Formula, Space group, Case, Method, Remark, Calculated widest gap near the Fermi level [eV], Calculated gap between filled and empty levels [eV], Net spin moment of the cell [μB], Largest spin moment on one atom [μB]
Sr4RuGaO8, "Cmmm, no. 65", "neutral Sr vacancy (site 1 of 2), cell size N_atoms = 28", HSE06, not the ground state, 1.447, 0.625, 4, 1.192